First-principles data

β-Si₃N₄(0001) (NH₂: 6.0/nm², NH: 6.0/nm²), reaction N-SiBr3* + NH3 → N-SiBr2(NH2)* + HBr (co-reactant's ligand exchange; following N-H* + SiBr4 → N-SiBr3* + HBr; the grafted Si is bonded to one NH of the surface), 1.50 nm² supercell | transition-state theory on HSE06-D3(BJ)//r²SCAN+rVV10 with a ωB97M-V cluster correction (remark: r2SCAN+rVV10 missed its lab check on barriers; the products lie above the transition state) | log10 of the pseudo-first-order rate constant (s⁻¹) for reaction of a free site with the gas at 1 Torr and 100 °C -0.9 | log10 of the pseudo-first-order rate constant (s⁻¹) for reaction of a free site with the gas at 1 Torr and 200 °C -0.2 | log10 of the pseudo-first-order rate constant (s⁻¹) for reaction of a free site with the gas at 1 Torr and 300 °C 0.3 | log10 of the pseudo-first-order rate constant (s⁻¹) for reaction of a free site with the gas at 1 Torr and 400 °C 0.6 | base-10 logarithm of the forward reaction rate constant (s⁻¹) from the adsorbed complex at 100 °C 7.5 | base-10 logarithm of the forward reaction rate constant (s⁻¹) from the adsorbed complex at 200 °C 8.9
H-Ge(111) surface with each top Ge atom singly terminated, etch step (*Ge)SiHCl2 + H2O(g) → *GeH + SiHCl2(OH)(g) (H2O breaking the last Si-Ge back bond), 1.25 nm² surface cell | transition-state theory on RPBE//r²SCAN+rVV10 (remark: r2SCAN+rVV10 missed its lab check on barriers) | log₁₀[r(1 Torr, 25 °C)/s⁻¹] for reaction from the gas phase (r per free site) -19.7 | log₁₀[r(1 Torr, 250 °C)/s⁻¹] for reaction from the gas phase (r per free site) -10.4 | log₁₀[r(1 Torr, 600 °C)/s⁻¹] for reaction from the gas phase (r per free site) -5.3
amorphous SiO₂ surface with 4.1 OH groups per square nanometer, reaction O-H* + Si3H8 → O-SiH2(SiH3)* + SiH4 (first ligand exchange), 1.45 nm² supercell | transition-state theory on rev-vdW-DF2//r²SCAN+rVV10 (remark: r2SCAN+rVV10 missed its lab check on barriers; one patch of a glass that a learned potential made) | log10 of the pseudo-first-order rate constant (s⁻¹) for reaction of a free site with the gas at 1 Torr and 100 °C -15.2 | log10 of the pseudo-first-order rate constant (s⁻¹) for reaction of a free site with the gas at 1 Torr and 200 °C -12.0 | log10 of the pseudo-first-order rate constant (s⁻¹) for reaction of a free site with the gas at 1 Torr and 300 °C -9.9 | log10 of the pseudo-first-order rate constant (s⁻¹) for reaction of a free site with the gas at 1 Torr and 400 °C -8.5 | base-10 logarithm of the forward reaction rate constant (s⁻¹) from the adsorbed complex at 100 °C -11.2 | base-10 logarithm of the forward reaction rate constant (s⁻¹) from the adsorbed complex at 200 °C -6.3
Si(100)-(2×1), with one H on each dimer atom, reaction Si-H* + ZrI4 → Si-ZrI3* + HI (ligand exchange on a hydrogen-ended surface), 1.18 nm² cell | transition-state theory on rev-vdW-DF2//r²SCAN+rVV10 (remark: not checked against measurements) | log10 of the pseudo-first-order rate constant (s⁻¹) for reaction of a free site with the gas at 1 Torr and 100 °C -13.5 | log10 of the pseudo-first-order rate constant (s⁻¹) for reaction of a free site with the gas at 1 Torr and 200 °C -10.7 | log10 of the pseudo-first-order rate constant (s⁻¹) for reaction of a free site with the gas at 1 Torr and 300 °C -8.9 | log10 of the pseudo-first-order rate constant (s⁻¹) for reaction of a free site with the gas at 1 Torr and 400 °C -7.5 | base-10 logarithm of the forward reaction rate constant (s⁻¹) from the adsorbed complex at 100 °C -6.9 | base-10 logarithm of the forward reaction rate constant (s⁻¹) from the adsorbed complex at 200 °C -2.8
Si₀.₅Ge₀.₅(100)-(2×1) surface, each dimer atom capped by one F, etch step F2(g) → F (on a further Ge) + F (on a further Si), with the surface's Si-Ge and Ge-F parted, and Ge-F formed (the first reaction of F2 near the Si-Si back bond of (*Si)SiF3; once the site has reacted with 2 F2), near the site: one Si atom starts bonded to Si at 2.34, Si at 2.36, Si at 2.38, Ge at 2.40 Å, 1.22 nm² cell | transition-state theory on rev-vdW-DF2//r²SCAN+rVV10 (remark: r2SCAN+rVV10 missed its lab check on barriers; another bond may react more easily; one random arrangement of the alloy; the saddle may be that of another motion) | log10 of the rate of passing over the activation barrier in s⁻¹ per available site, gas reactant at 1 Torr, 25 °C 3.8 | log10 of the rate of passing over the activation barrier in s⁻¹ per available site, gas reactant at 1 Torr, 250 °C 3.6 | log10 of the rate of passing over the activation barrier in s⁻¹ per available site, gas reactant at 1 Torr, 600 °C 3.6 | log10 of the surface reaction rate constant in s⁻¹ at 25 °C, from the adsorbed state 11.6